First-principles data

At the LAK level, Al5V2 (P4/mbm, tetragonal) shows a calculated VBM–CBM gap of 0.00 eV.